{"formula": "Ca4ClF3At4", "sg": "I-42m, tetragonal", "xc": "rVV10", "remark": "doubtful: the cell and its end members may not have kept one structure", "energy of mixing from CaFAt and CaClAt in the P4/nmm structure [meV/atom]": 46.94}
{"formula": "Ca4Cl3FAt4", "sg": "I-42m, tetragonal", "xc": "rVV10", "remark": "doubtful: the cell and its end members may not have kept one structure", "energy of mixing from CaFAt and CaClAt in the P4/nmm structure [meV/atom]": 45.37}